{"compound": "B2 Eu1 Na1 Pt6", "space_group": "P6/mmm, hexagonal", "method": "r2SCAN", "mean atomic volume [Å³ per atom]": 15.4}
{"compound": "Cd7In2Te10", "space_group": "C2", "method": "r²SCAN+rVV10", "crystal density [g/cm³]": 5.73, "energy above the convex hull of competing phases [meV per atom]": 15, "cohesive energy per atom [eV/atom]": 2.57}